reaction Mo(N(CH3)2)* → Mo* + N(CH3)2* on Mo(110) precovered with 10.7 O per nm², 1.12 nm² cell | harmonic transition-state theory on RPBE//rev-vdW-DF2 (remark: the layer rearranges into a higher form than its reference, and a lower one may exist; the layer has a lower arrangement that the search missed; the barrier may be too high, as the path starts above the reactants' lowest state) | log10 k_f(200 °C) in s⁻¹ -5.6 | log10 k_f(300 °C) in s⁻¹ -2.3 | log10 k_f(400 °C) in s⁻¹ 0.0
splitting of chemisorbed PF₂ into adsorbed PF and a fluorine adatom on Si-terminated NiSi₂(111) | harmonic transition-state theory on optB88-vdW//rev-vdW-DF2 (remark: the same calculation in rev-vdW-DF2 missed its lab check on barriers) | log10 k_f(200 °C) in s⁻¹ 5.1 | log10 k_f(300 °C) in s⁻¹ 6.4 | log10 k_f(400 °C) in s⁻¹ 7.3 | log10 of the reverse reaction rate per site in s⁻¹ at unit coverages and 300 °C -1.4
reaction Rh(acac)2* + O* → Rh(acac)* + CH3C(O)2CHC(CH3)O* on Rh(211), acac: acetylacetonate | harmonic transition-state theory on r²SCAN+rVV10//rev-vdW-DF2 (remark: the same calculation in rev-vdW-DF2 missed its lab check on barriers; DFT didn't follow the whole path; the slab's lower magnetic state isn't used; further bonds break past the saddle) | log10 of the site-normalized forward rate constant in s⁻¹ at unit coverages, 200 °C -7.7 | log10 of the site-normalized forward rate constant in s⁻¹ at unit coverages, 300 °C -4.1 | log10 of the site-normalized forward rate constant in s⁻¹ at unit coverages, 400 °C -1.5 | log10 of the reverse reaction rate per site in s⁻¹ at unit coverages and 300 °C 0.3
reaction C2H6* → 2 CH3* on Si/Ti-terminated C54-TiSi2(131) (axes a < b < c) | harmonic transition-state theory on RPBE//rev-vdW-DF2 | log10 k_f(200 °C) in s⁻¹ -13.3 | log10 k_f(300 °C) in s⁻¹ -8.9 | log10 k_f(400 °C) in s⁻¹ -5.8 | log10 of the reverse reaction rate per site in s⁻¹ at unit coverages and 300 °C -5.6 | log10 of the reactive sticking probability at 300 °C -23.8
*Ir(C₂H₅)F₅ → *Ir(C₂H₄)F₅ + *H over Ir(111) | harmonic transition-state theory on r²SCAN+rVV10//rev-vdW-DF2 (remark: the same calculation in rev-vdW-DF2 missed its lab check on barriers; further bonds break past the saddle) | log10 k_f(200 °C) in s⁻¹ 4.8 | log10 k_f(300 °C) in s⁻¹ 6.1 | log10 k_f(400 °C) in s⁻¹ 7.0 | log10 of the reverse reaction rate per site in s⁻¹ at unit coverages and 300 °C 2.5
CH₂NCH₂(ads) → CH₂NCH(ads) + H(ads) on NiSi(111) with mixed Ni/Si termination | harmonic transition-state theory on optB88-vdW//rev-vdW-DF2 (remark: the same calculation in rev-vdW-DF2 missed its lab check on barriers) | log10 k_f(200 °C) in s⁻¹ 1.1 | log10 k_f(300 °C) in s⁻¹ 3.2 | log10 k_f(400 °C) in s⁻¹ 4.7 | log10 of the reverse reaction rate per site in s⁻¹ at unit coverages and 300 °C 3.4
CH₃OH* decomposition to CH₃* + OH* on an Si-terminated IrSi(011) slab with axes labelled so that b < a < c | harmonic transition-state theory on RPBE//rev-vdW-DF2 | log10 k_f(200 °C) in s⁻¹ 2.0 | log10 k_f(300 °C) in s⁻¹ 4.0 | log10 k_f(400 °C) in s⁻¹ 5.4 | log10 of the reverse reaction rate per site in s⁻¹ at unit coverages and 300 °C -12.8 | log10 of the reactive sticking probability at 300 °C -9.5
reaction Al(C2H5)2(EtCp)* → Al(C2H5)(EtCp)* + C2H5* on Al/Ni-terminated NiAl(110) | harmonic transition-state theory on optB88-vdW//rev-vdW-DF2 (remark: the same calculation in rev-vdW-DF2 missed its lab check on barriers; a bond is so stretched that an adsorbate may be little more than its pieces; the path may not begin at the reactant's pose) | log10 k_f(200 °C) in s⁻¹ 11.4 | log10 k_f(300 °C) in s⁻¹ 11.6 | log10 k_f(400 °C) in s⁻¹ 11.7
the reaction CH3CH2CH2* → CH3CH2CH* + H* on Al-terminated γ-TiAl(110) | harmonic transition-state theory on optB88-vdW//rev-vdW-DF2 (remark: the same calculation in rev-vdW-DF2 missed its lab check on barriers) | log10 k_f(200 °C) in s⁻¹ 5.2 | log10 k_f(300 °C) in s⁻¹ 6.4 | log10 k_f(400 °C) in s⁻¹ 7.3 | log10 of the reverse reaction rate per site in s⁻¹ at unit coverages and 300 °C 2.2
reaction Ni(CH3NC(CH3)NCH2)(Me-amd)* → Ni(Me-amd)* + CH3NC(CH3)NCH2* on Ni-terminated δ-Ni2Si(100) (axes b < a < c), Me-amd: N,N'-dimethylacetamidinate | harmonic transition-state theory on RPBE//rev-vdW-DF2 | log10 k_f(200 °C) in s⁻¹ 13.0 | log10 k_f(300 °C) in s⁻¹ 13.1 | log10 k_f(400 °C) in s⁻¹ 13.1 | log10 of the reverse reaction rate per site in s⁻¹ at unit coverages and 300 °C 8.6
Ru(CH₂CHCHCH₂)(CO)* fragmentation step giving Ru(CH₂CHCHCH₂)* + CO* on an Ru(0001) slab | harmonic transition-state theory on r²SCAN+rVV10//rev-vdW-DF2 (remark: the same calculation in rev-vdW-DF2 missed its lab check on barriers) | log10 k_f(200 °C) in s⁻¹ 3.7 | log10 k_f(300 °C) in s⁻¹ 5.4 | log10 k_f(400 °C) in s⁻¹ 6.6 | log10 of the reverse reaction rate per site in s⁻¹ at unit coverages and 300 °C 6.2
*NbCl₅ + *SiI₃ → *NbCl₄ + *SiClI₃ on Si-terminated NbSi₂(101̄2) | harmonic transition-state theory on RPBE//rev-vdW-DF2 (remark: a lower path, on which other bonds change too, may exist; further bonds break past the saddle) | log10 of the site-normalized forward rate constant in s⁻¹ at unit coverages, 200 °C -1.8 | log10 of the site-normalized forward rate constant in s⁻¹ at unit coverages, 300 °C 0.6 | log10 of the site-normalized forward rate constant in s⁻¹ at unit coverages, 400 °C 2.4 | log10 of the reverse reaction rate per site in s⁻¹ at unit coverages and 300 °C 4.1
reaction Co(tmeda)Cl2* → Co(CH3N(CH2)CH2CH2N(CH3)CH3)Cl2* + H* on Al/Co-terminated CoAl(110), tmeda: tetramethylethylenediamine | harmonic transition-state theory on RPBE//rev-vdW-DF2 (remark: may include the slab's own magnetism) | log10 k_f(200 °C) in s⁻¹ -1.2 | log10 k_f(300 °C) in s⁻¹ 1.0 | log10 k_f(400 °C) in s⁻¹ 2.5
rearrangement of adsorbed Ta(NH₂)Cl to adsorbed Ta(HCl)(NH) on the N-terminated (101̄1) surface of ε-TaN | harmonic transition-state theory on RPBE//rev-vdW-DF2 | log10 k_f(200 °C) in s⁻¹ -17.5 | log10 k_f(300 °C) in s⁻¹ -12.0 | log10 k_f(400 °C) in s⁻¹ -8.1 | log10 k_r (s⁻¹) for the reverse reaction at 300 °C 8.3
the reaction Ti(CH3CH(CH3)O)3(NH3)* → Ti(CH3CH(CH3)O)3* + NH3* on N/Ti-terminated TiN(100) | harmonic transition-state theory on rev-vdW-DF2 (remark: this method missed its lab check on barriers; the saddle is mainly another motion than the bond's breaking) | log10 k_f(200 °C) in s⁻¹ 10.0 | log10 k_f(300 °C) in s⁻¹ 10.6 | log10 k_f(400 °C) in s⁻¹ 11.0 | log10 of the reverse reaction rate per site in s⁻¹ at unit coverages and 300 °C 9.3
SiBrN(CH₃)₂* → SiN(CH₃)₂* + Br* on the Si-terminated tetragonal MoSi₂(112) surface | harmonic transition-state theory on RPBE//rev-vdW-DF2 | log10 k_f(200 °C) in s⁻¹ 9.9 | log10 k_f(300 °C) in s⁻¹ 10.3 | log10 k_f(400 °C) in s⁻¹ 10.7 | log10 of the reverse reaction rate per site in s⁻¹ at unit coverages and 300 °C 7.8